Compound; Case; Theory; Remark; Result
interstitial O at the coincidence interface of Al3Sc(111) with Ru(0001); most stable site, one solute atom per 0.87 nm², matched at 3:13 surface cells, rotated by 16.1°, Ru strained by 2.7% and 2.7%; r²SCAN; an idealized interface, with no sites tried inside the Ru; "d_min(O-Al) at the O solute 1.82 Å; d_min(O-Sc) at the O solute 2.11 Å; volume of the Voronoi polyhedron around the O solute 10.5 Å3"
interstitial O at the Σ9 (221)[1-10] symmetric tilt grain boundary in CsCl-type RuAl; most stable site, one solute atom per 0.80 nm²; r²SCAN; -; "d_min(O-Al) at the O solute 1.85 Å; d_min(O-Ru) at the O solute 2.11 Å; Bader partial charge of the O impurity atom -1.44 e; Hirshfeld-partitioned magnetic moment of solute O 0.00 μB; volume of the Voronoi polyhedron around the O solute 10.5 Å3"
interstitial O at the (211) twin boundary in θ-CuAl2; most stable site, one solute atom per 0.74 nm²; r²SCAN; -; "d_min(O-Al) at the O solute 1.85 Å; volume of the Voronoi polyhedron around the O solute 11.0 Å3"
RuAl(110) / TiN(111) (Ti-terminated) coincidence interface containing interstitial O; most stable site, one solute atom per 1.64 nm², matched at 13:21 surface cells, rotated by 11.3°, TiN strained by 1.7% and -1.2%; r²SCAN; an idealized interface, with no sites tried inside the TiN; "d_min(O-Al) at the O solute 1.87 Å; d_min(O-Ti) at the O solute 1.99 Å; d_min(O-Ru) at the O solute 2.13 Å; Bader partial charge of the O impurity atom -1.47 e; volume of the Voronoi polyhedron around the O solute 9.5 Å3"
O in an interstitial site at the NiAl(110)–Ru(0001) coincidence boundary; most stable site, one solute atom per 0.93 nm², matched at 8:15 surface cells, rotated by 30°, Ru strained by -0.2% and -2.2%; r²SCAN; an idealized interface, with no sites tried inside the Ru; "d_min(O-Al) at the O solute 1.80 Å; d_min(O-Ni) at the O solute 1.90 Å; Bader partial charge of the O impurity atom -1.59 e; volume of the Voronoi polyhedron around the O solute 8.9 Å3"
interstitial O at the coincidence interface of Al-terminated θ-CuAl2(001) with two sheets of graphene; most stable site, one solute atom per 1.08 nm², matched at 3:20 surface cells, rotated by 15°, graphene strained by 3.5% and -0.4%; r2SCAN+rVV10; an idealized interface, with no sites tried inside the graphene; "d_min(O-Al) at the O solute 1.82 Å; volume of the Voronoi polyhedron around the O solute 13.5 Å3"
interstitial O at the metastable form of the coincidence interface of NiAl(110) with N-terminated wurtzite AlN(000-1); most stable site, one solute atom per 0.93 nm², matched at 8:11 surface cells, rotated by 12.4°, AlN strained by 3.7% and -2.7%; r²SCAN; "an idealized interface, with no sites tried inside the AlN; the clean interface may be only metastable"; "d_min(O-Al) at the O solute 1.83 Å; d_min(O-Ni) at the O solute 2.04 Å; Bader partial charge of the O impurity atom -1.74 e; volume of the Voronoi polyhedron around the O solute 10.1 Å3"